Calculated properties

[PBE] 3C-SiC (F-43m): orientationally averaged electronic relative permittivity εr,∞ = 7.004, directionally averaged long-wavelength refractive index = 2.646, birefringence n∥ − n⊥ relative to the optic axis = 0.000; vs experimental value: electronic permittivity 6.52 (3C, index squared extrapolated to zero photon energy, refractive index extrapolation), refractive index 2.7 (3C, 300 K); SiC (hexagonal (synthetic moissanite), P63mc): size of the birefringence 0.043 (single crystal, at 589 nm)
[PBE] ullmannite-type PdSbS (001) surface, 9.4 Å slab: density of states N(E) averaged over approximately EF ± 0.2 eV = 0.441 states/eV per atom
[r2SCAN] GaAlTeSe, 2D form: highest Γ-point phonon frequency of the simulation cell = 392.6 cm⁻¹
[PBEsol] NiO₂, 2D form, -1.5% in-plane biaxial strain: a = 2.744 angstrom, height difference Δz between the highest and lowest atoms = 1.911 angstrom
[PBE] V₂Hf₂GeSi (P4mm), molybdenum-on-vanadium substitution, sublattice concentration 1/8 (remark: doubtful: it includes the strain energy of another functional's geometry): substitution energy E_sub = 0.2 eV
[r2SCAN] β-Ge₃N₄ (remark: doubtful: it includes the strain energy of another functional's geometry): ΔHf = -0.2 eV atom⁻¹; vs experimental value: Ge3N4 (phase not stated): formation enthalpy -15.1 kcal/mol (298 K)
[HSE06@PBE] Mg2ZnO3 (Immm), (001) surface, 13.6 Å film: calculated energy gap = 3.1 eV
[PBEsol] MoTaS₄, neutral tantalum on the molybdenum site in a sheet, pure-element reservoirs, 36-atom supercell: E_f = -0.5 eV
[PBEsol] ZrCuSn2 (P4/nmm), (100) surface, 6.2 Å film: mean nearest-neighbor separation = 2.779 angstrom, slab thickness between the outermost nuclei = 4.392 angstrom, shortest interatomic distance d_min = 2.586 angstrom
[PBEsol] CaSrSTe (112̄0) surface (R3m), 11.0 Å slab: ionization potential = 4.2 eV
[r2SCAN+rVV10] InScYN₃ (110) surface (I4mm), 7.0 Å slab: ionization potential = 3.8 eV
[r2SCAN+D3(BJ)-ATM] SbI₃ClF₇ (P1): ΔHf = -1.6 eV atom⁻¹
[PBEsol] NiVP (110) surface (F4̄3m), 9.5 Å slab: work function = 4.6 eV
[r2SCAN] AlAs, neutral aluminum on the arsenic site, 32-atom supercell, Al-rich conditions (remark: doubtful: it includes the strain energy of another functional's geometry): E_f = 2.9 eV
[PBEsol] ordered Si₂.₅Ge₀.₅N₄ (I4̄): polycrystalline shear wave velocity = 5.923 km/s, θD^el = 914.5 K
[PBEsol] Ga₄In₂PAs₅ (Pmm2), neutral arsenic vacancy (site 1 of 3), 24-atom host supercell (remark: doubtful): M_tot per cell = 0.420 μ_B, largest on-site spin moment = 0.045 μ_B
[SevenNet-0+D3(BJ) (machine-learned potential)] Si₃GeN₄O₂ (P1): excess enthalpy over a mechanical mixture of Cmc21 Ge₂N₂O and Cmc21 Si₂N₂O = 1.368 meV per atom
[LDA] TaRuO4 (Cmmm): cell volume per atom = 11 Å³/atom
[r2SCAN+rVV10] Cd6ZnS7 (R3), neutral S vacancy (site 1 of 3), 28-atom cell, from the pure elements (remark: doubtful: it includes the strain energy of another functional's geometry): E_f = 2.8 eV
[PBE] VO₂, (100)-cut slab, approximately 9 Å thick, with S on the outermost O sites: density of states N(E) averaged over approximately EF ± 0.2 eV = 0.379 states/eV per atom, spin polarization P close to the Fermi level = 85.30 %, largest on-site spin moment = 1.108 μ_B
[PBEsol] AlMgB₄ (100) surface (Immm), 9.1 Å slab: surface energy = 2.7 J/m²
[PBE] Hf₄Si₄P₂ICl (I4mm) (remark: doubtful: it relaxed to a cell whose proportions differ from the given one's by over 8%): cell volume per atom = 19 Å³/atom
[PBE] hexagonal close-packed Pd (0001) surface, 6.8 Å slab: density of states N(E) averaged over approximately EF ± 0.2 eV = 2.375 states/eV per atom
[r2SCAN+rVV10] 2H-MoTe2 (P63/mmc), sheet, 1 layer: ionization potential = 5.1 eV; vs experimental value: MoTe2 (P63/mmc): ionisation energy 4.9 eV ((0001) face, photoemission)
[PBE] Al₂InCaAs (P3m1): cell volume per atom = 25 Å³/atom
[PBEsol] Al₂In₂As₃Sb (R3m), neutral aluminum on the antimony site, 32-atom host supercell: mean radial displacement of the defect's first coordination shell (positive outward) = -0.106 angstrom, maximum atomic displacement in the host lattice = 0.211 angstrom
[HSE06@PBE] ZrBaS₃ (112̄0) surface (P3m1), 4.5 Å slab: ionization potential = 6.1 eV
[LDA] ordered AlP₀.₅As₀.₅ (112̄0) surface (R3m), 5.9 Å slab: calculated smallest valence-to-conduction band gap at the same k-point = 0.229 eV
[rSCAN] NaH (001) surface (Fm3̄m), 16.8 Å slab: ionization potential = 4.5 eV
[PBE] FeMoP (001) surface (Pnma), 13.3 Å slab (remark: doubtful): density of states N(E) averaged over approximately EF ± 0.2 eV = 1.006 states/eV per atom
[MACE-MPA-0 (machine-learned potential)] ZnCd₃Mg₂O₆ (C2/m): cell volume per atom = 12 Å³/atom
[r2SCAN] ordered Ga₀.₅Al₁.₅O₃ (R3), neutral oxygen vacancy (site 2 of 2), pure-element reservoirs, 40-atom supercell: E_f = 6.1 eV